[r2SCAN+rVV10 on rescaled r2SCAN geometries] TiSi in Pnma, P trapped at a vacancy of Ti, P next to 2 Si and 6 Ti, one Si atom moved from its own site to a site of Ti, including the vacancy's formation, P taken from PH3 with release of H2, removed Ti referred to the pure element (remark: not checked against measurements): dissolution energy neglecting zero-point vibrations = 3.50 eV, ΔE_sol (with r2SCAN ZPE correction) = 3.31 eV
[PBEsol on HSE06 geometries] 4H-SiC in P6_3mc, S incorporated on the C sublattice adjacent to a vacant Si site, 4H polytype, charge +1, spin 3/2, on the hexagonal site of Si and the quasi-cubic site of C, about Cs symmetry, nucleus: Si with 4 C at 1.85 to 1.90 Å, 1.85 Å from the atom with the most spin, mean of 2 alike (remark: a state with opposed spins is lower; the ground state is unsure; the isotropic part lacks core polarization): isotropic hyperfine interaction with the ²⁹Si nucleus = 8.20 MHz, axial component b of the ²⁹Si hyperfine tensor (A∥ = a + 2b) = -0.14 MHz
[r2SCAN + one-dimensional multiphonon theory with HSE06 coupling] baddeleyite-type HfO2, N incorporated on the O sublattice adjacent to a vacant O site, on the O site with 4 Hf neighbours at a mean 2.20 Å and the O site with 4 Hf neighbours at a mean 2.20 Å, net spin 0 μB at charge -1 and 1 μB at charge -2, in a metastable form at charge -2 (remark: the pair isn't bound at some charges; one charge would lose its carrier to a band; such values missed their lab check badly, and real capture can be far faster): direct multiphonon electron capture cross-section at room temperature, charge state -1 = 4e-21 cm²
[r2SCAN+rVV10] α-cristobalite SiO2(101) with a surface NH2 density of 4.9 nm⁻², etch step (*O)3SiF + H2O(g) → (*O)2SiF(OH) + *OH (H2O breaking the Si-O back bond), 1.63 nm² cell (remark: this method missed its lab check on barriers; the surface is metastable, as it has a lower form): E_act (adsorbed reactants → TS) = 1.36 eV, E(TS) − E(separated reactants) = 0.84 eV, reverse barrier = 1.10 eV
[r2SCAN ΔSCF on r2SCAN+rVV10 geometries] bare Cu(111), surface Cu atom (bonded to H and 9 Cu, and to Sb of the adsorbate; 0.1 Å above the adsorbate-free surface's top heavy atom; one of 2 alike) beside reacted SbH3 (split into H2Sb (on Cu) and H (on Cu)), coverage 1.14 per nm² (remark: its lab check passed, but had no case like this; other products may be lower): Cu 2p3/2 core-level binding energy relative to E_F (calibrated against one experimental peak) = 932.99 eV, XPS chemical shift of Cu 2p3/2 from the substrate component = 0.18 eV, Cu 2p3/2 initial-state shift vs. the substrate line = 0.19 eV, core-hole screening contribution to the Cu 2p3/2 BE shift relative to the substrate signal = -0.01 eV
[DFT (r2SCAN)] a-InZnO (In:Zn = 1:3), Zn atom (bonded to 4 O; 2.50 Å from the defect) at an O vacancy (charge +2; the missing O was bonded to 1 In and 2 Zn; nearest metals Zn at 2.2 Å, In at 2.2 Å, Zn at 2.2 Å, Zn at 2.5 Å and Zn at 2.8 Å) (remark: not checked against measurements; a learned potential made the glass; without the cell's charged background, about 0.2 eV higher per unit of positive charge; with the core hole its sign may differ): Zn 1s XPS binding energy shift (initial-state approximation) referenced to the mean of all Zn sites in the defect-free film = 0.04 eV, change in the atom's initial-state Zn 1s binding energy on introducing the defect = 0.21 eV
[DFT (r2SCAN)] HfZrO4 in Pc, Ti incorporated on the Hf sublattice, net spin 0 μB at charge 0 and 1 μB at charge -1 (remark: the host also self-traps holes; such barriers missed their lab check, and real ones can be far lower): classical hole trapping barrier from configuration-coordinate potential energy curves, defect charge -1 before capture = 1.86 eV, E_b (Marcus), hole capture, q = -1 = 1.53 eV
[vdW-DF2] C2H4 adsorbed on bare Al(111), coverage 0.91 per nm², intact (remark: the same calculation in r2SCAN+rVV10 missed its lab check; the slab relaxes otherwise than in r2SCAN+rVV10): electronic adsorption energy ΔE_ads, exothermic negative = -0.18 eV
[RPBE ΔSCF on r2SCAN+rVV10 geometries] Ir(111), with a quarter layer of O in fcc hollows (2×2), Br atom (in Br3Ti; bonded to Ti, and to Ir of the surface; one of 2 alike) of reacted TiBr4 (split into Br3Ti (on Ir and O) and Br (on Ir)), coverage 0.98 per nm² (remark: not checked against measurements; other products may be lower): BE(Br 3d5/2) + Φ(adsorbate-free surface) − BE(Br 3d5/2, Br bonded to Ti in TiBr4 gas) = -2.20 eV
[hybrid DFT (HSE06)] an O vacancy near the interface of amorphous ZrO2 on amorphous SiO2, 2.0 Å into the amorphous ZrO2 from interface 2, at a site bonded to 3 Zr (remark: one site in one model): net magnetic moment (spin only) in charge state +1 = 1 μB, R_min(Zr-Zr) across the vacancy (charge +1) = 3.28 Å, largest Hirshfeld-projected spin on any one atom, an Zr atom, charge state +1 = 0.41 μB
[DFT (r2SCAN)] GaAs in F-43m, N_As at the As core of the perfect 60° dislocation, Burgers vector 1/2⟨110⟩, line along ⟨110⟩, glide plane (111), core structure: glide set, with a 5/7 ring and a single period, one defect per 16.0 Å of line: d_NN(N), bulk, q = 0 = 2.07 Å, Löwdin charge of N in the bulk, charge state 0 = -0.71 e, ΔV_rel (bulk, q = 0) = -29.3 Å³
[r2SCAN+rVV10] aniline adsorbed on GaN(10-10), with one F on each top Ga and one H on each top N, coverage 1.01 per nm², intact: smallest H-acceptor separation among surface-donated N-H···N hydrogen bonds = 1.94 Å, maximum change in C–N bond length upon adsorption = 0.022 Å
[r2SCAN+rVV10] amorphous Ta2O5 with 4.7 OH groups/nm², surface Ta atom (bonded to 6 O; 3.8 Å below the adsorbate-free surface's top heavy atom) beside intact adsorbed pyridine, coverage 0.79 per nm² (remark: one small patch, and a learned potential made the glass; the surface is metastable, as it has a lower form): shortest Ta–O bond length = 1.87 Å, longest Ta–O bond = 2.30 Å
[r2SCAN + one-dimensional multiphonon theory with HSE06 coupling] zinc-blende GaP, Cl incorporated on the P sublattice, net spin 1 μB at charge +1 and 0 μB at charge 0 (remark: one charge is never the lowest (negative U); one vibration describes it poorly; from an extrapolated curve; such values missed their lab check badly, and real capture can be far faster): hole-capture cross section of the 0 charge state at room temperature, direct multiphonon process = 7.4e-15 cm²
[ωB97M-V/SMD//B3LYP-D4] the second transition state in the aqueous cleavage of the Si-N bond of Si(NH2)3-NH2 (a cluster model of silicon nitride) by HF2⁻, no further explicit waters, etchant at 1 mol/L, associative path; at this point: Si-N breaks: WBI of the Si–N bond to the leaving group = 0.14, q_IAO(central Si) = 1.81 e, IAO partial charge of the leaving nitrogen atom = -0.86 e
[ωB97X-D3(BJ)] gas-phase ligand exchange NiCp(NO) + AlCl3 → NiCl(NO) + AlCpCl2: internuclear distance of the reacting Al–Cl bond in the second reactant = 2.07 Å, Mayer bond order of the reacting Al-Cl bond in the second reactant = 1.27, q(Al) (Hirshfeld, second reactant) = 0.54 e
[PBE0-D3(BJ)//ωB97X-D3(BJ)] intermediate in the addition reaction MoOCl3 + BCl3 → Mo(BCl2O)Cl4 in the gas phase, doublet, with both the old and the new bonds (remark: not checked against measurements): enthalpy relative to the separated reactants at 298 K = -23.3 kJ/mol
[optB88-vdW//rev-vdW-DF2] HN(CH3)2* → N(CH3)2* + H* on Al/Cu-terminated η2-CuAl(001) (axes b < c < a) (remark: the same calculation in rev-vdW-DF2 missed its lab check): activation energy (E_a) relative to the adsorbed reactant state = 0.92 eV, energy of the activated complex relative to the reactant in the gas phase = -0.54 eV
[ωB97M-V without VV10//ωB97X-D3(BJ)] gaseous As(NH2)(OtBu)2, name: aminobis(tert-butoxy)arsine (remark: not checked against measurements): mean static electronic polarizability volume α′ = 22.0 Å³
[r2SCAN+rVV10//rev-vdW-DF2] dissociation of adsorbed HCOOH into adsorbed HCO and OH on Ru(10-15) with 1.8 ethylbenzene (PhEt) molecules per nm² already adsorbed, 1.69 nm² cell, PhEt: ethylbenzene (remark: the same calculation in rev-vdW-DF2 missed its lab check on clean surfaces' barriers; the clean surface's cell may differ in width): transition-state energy relative to that on the clean surface, both referenced to the gas phase = -0.08 eV
[hybrid DFT (HSE06)] near-interface N_O plus H in an a-Al2O3/a-InGaZn4O7 stack, 0.3 Å into the amorphous Al2O3 from interface 1 (remark: one site in one model; this method missed its lab check): Fermi-contact term A_iso for N-14, atom of highest spin density, q = +5 = 51.2 MHz
[HSE06 ΔSCF] HfO2/SiO2 on Si0.5Ge0.5(001) pseudomorphically strained to Si, Si atom (bonded to 1 F at 1.61 Å, 2 Si at 2.37 to 2.44 Å and 1 Ge at 2.41 Å; bonded to the added F; 0.5 Å into the Si0.5Ge0.5 from the Si0.5Ge0.5/SiO2 interface at the channel's upper face) at a Si dangling bond (backed by two Si and one Ge) with added F (charge 0; 0.2 Å into the amorphous SiO2 from the Si0.5Ge0.5/SiO2 interface at the channel's upper face) in a stack (remark: atoms' shifts narrowly missed their lab check; one small model of the interface; the alloy is an ordered stand-in; the frozen core made Si's shifts 12% too large in test molecules): Si 2p XPS peak shift towards higher binding energy from the mean peak position inside defect-free Si0.5Ge0.5 = 1.20 eV
[HSE06 + one-dimensional multiphonon theory] α-Al2O3 in R-3c, N incorporated on the O sublattice, net spin 0 μB at charge +3 and 1 μB at charge +2 (remark: it has rearranged away from the named sites; a lower electronic state was found; from an extrapolated curve; other routes probably dominate; such values missed their lab check badly, and real capture can be far faster): direct multiphonon electron capture cross-section at room temperature, charge state +3 = 4.2e-15 cm², direct multiphonon electron capture cross-section at 150 K, charge state +3 = 6.5e-15 cm², direct multiphonon electron capture cross-section at 450 K, charge state +3 = 4.7e-15 cm², direct multiphonon rate coefficient for electron capture at room temperature into the defect with initial charge q = +3 = 7.9e-08 cm³/s, activation energy of the electron capture cross-section near 300 K, charge state +3 = 0.00 eV
[rev-vdW-DF2] HCN adsorbed on Si-terminated Mo3Si(110) precovered with 11.8 N per nm², 1.35 nm² cell (remark: the surface itself rearranges; the layer rearranges into a higher form than its reference, and a lower one may exist; the layer has a lower arrangement that the search missed; may include a further rebuilding of the surface): q_ads (Bader) = -1.74 e, adsorption-induced work function change = -0.09 eV, harmonic ν_max of the adsorbate = 3028 cm^-1
[PBEsol on HSE06 geometries] SiO2 on the polar planes of SiC (4H polytype, model 4), regular C-C bond with added 2 F (charge 0; 0.4 Å into the 4H-SiC from the interface at the Si face (0001) of 4H-SiC; nearest its centre are C at 1.2 Å, C at 1.2 Å and F at 1.3 Å) in a stack (remark: atoms' shifts narrowly missed their lab check; one small model of the interface; a bond of the stack has broken; the named bond stays whole, and another breaks): Si 2p ΔBE due to the defect (initial state, single atom, r = 2.8 Å from the defect centre) = 0.42 eV, Si 2p ΔBE due to the defect (initial state, single atom, r = 3.0 Å from the defect centre) = -0.19 eV, Si 2p ΔBE due to the defect (initial state, single atom, r = 3.2 Å from the defect centre) = -0.04 eV, C 1s ΔBE due to the defect (initial state, single atom, r = 3.4 Å from the defect centre) = -0.10 eV, O 1s ΔBE due to the defect (initial state, single atom, r = 3.5 Å from the defect centre) = -0.02 eV, Si 2p ΔBE due to the defect (initial state, single atom, r = 3.7 Å from the defect centre) = 0.03 eV
[DFT (r2SCAN)] AuAl2 in Fm-3m, He trapped at a vacancy of Au, He next to 8 Al and 5 Au (remark: not checked against measurements; a site further from the vacancy may bind it more): E_b of interstitial He to the vacancy (no ZPE, E_b > 0 for attraction) = -0.08 eV, vacancy trapping energy of interstitial helium with zero-point correction (positive when trapping is favorable) = -0.09 eV
[r2SCAN+rVV10] HfO2 (polar orthorhombic Pca2₁) doped with Nd on 6.25% of the cation sublattice and charge-balanced by vacancies on 1.56% of O sites, (111) film at +2% biaxial strain, one quasi-random Hf30Nd2O63 cell, uniform polarization reversal through the tetragonal structure (remark: the tetragonal structure is no minimum here, so the path may pass by others): average anion displacement during polarization switching, measured against the cations = 0.492 Å, average dynamical charge per anion along the switching path = -1.93 e
[RPBE on r2SCAN+rVV10 geometries] short-circuited TiC(111)/wz-Zn0.67Mg0.33O(0001)/TiC(111) heterostructure with each electrode terminated by its Ti plane, 8 cation planes thick, ordered alloy with zigzag chains of the rarer cation, rock-salt TiC strained to fit the film, single domain (remark: not checked against measurements; the electrode is strained by up to 6.1%; an interface reacted; carriers spilled into the film in r2SCAN+rVV10, so barriers and fields reflect a pinned band edge, not the interface): out-of-plane electric field E_film (negative if opposed to the polarization P) = 5.9 MV/cm
[hybrid DFT (HSE06)] Hf on Ga's site with added H near the interface of amorphous Al2O3 on β-Ga2O3(-201), 2.3 Å into the β-Ga2O3 from interface 1 (remark: one site in one model; its depth differs with its charge; not checked against measurements): binding energy (positive if bound) relative to a free H atom (Fermi level at the VBM of β-Ga2O3) = 5.25 eV, binding energy (positive if bound) relative to a free H atom (Fermi level at mid-gap of β-Ga2O3) = 3.16 eV, binding energy (positive if bound) relative to a free H atom (Fermi level at the CBM of β-Ga2O3) = 1.06 eV
[G0W0@ωB97X-D3(BJ)//ωB97X-D3(BJ)] gaseous WOF, name: fluorooxotungsten (remark: not checked against measurements): ionization energy of occupied level 7, counted from the highest, degenerate levels grouped = 15.4 eV, ionization energy of occupied level 8, counted from the highest, degenerate levels grouped = 16.4 eV, ionization energy of occupied level 9, counted from the highest, degenerate levels grouped = 28.5 eV, ionization energy of occupied level 10, counted from the highest, degenerate levels grouped = 36.1 eV
[DD-PBE0 on HSE06 geometries] hafnon (HfSiO4), Al incorporated on the Si sublattice adjacent to N incorporated on the O sublattice, charge +1, spin 1/2, about C1 symmetry, nucleus: Al with 3 O at 1.69 to 1.71 Å and 1 N at 1.94 Å, part of the defect, 1.94 Å from the atom with the most spin (remark: this charge is never the stable one): quadrupole coupling constant C_Q(²⁷Al) = 13.6 MHz, site spin magnetisation (Voronoi-cell integration) = 0.001 electrons
[LC-ωPBE-D3(BJ)/SMD//B3LYP-D4] Si-Si bond oxidation by peracetic acid in water (Si cluster model SiF3-SiH(SiH3)2), 3 further explicit waters, etchant at 1 mol/L, multistep oxidation (remark: this method missed its lab check): effective activation Gibbs energy at 25 °C (maximum rise above the lowest preceding minimum, reactants included) = 65.3 kJ/mol, log10 of the per-bond transition state theory rate in s⁻¹ at 25 °C in 1 M etchant = 1.4